First-principles data

With r2SCAN, we obtain for ordered Zr₀.₅Ti₀.₅O₂ [P2/c, no. 13] an elastic constant C11 of 446 GPa, an elastic constant C12 of 126 GPa, an elastic constant C13 of 155 GPa, an elastic constant C22 of 219 GPa, an elastic constant C23 of 146 GPa and an elastic constant C33 of 442 GPa.
With r2SCAN, we obtain for ScNi₄P₂ [P4₂/mnm, no. 136] a reflectance (λ = 450 nm) of 42 %, a reflectance (λ = 550 nm) of 42 %, a reflectance (λ = 633 nm) of 55 % and a reflectance (λ = 650 nm) of 57 %.
With r2SCAN+U, we obtain for Na3Mn2O6 [C2] a volume per atom of 11.2 Å3/atom.
With r2SCAN, we obtain for CuNi4S8 [F-43m] a magnetic moment per atom of 0.04 μ_B/atom.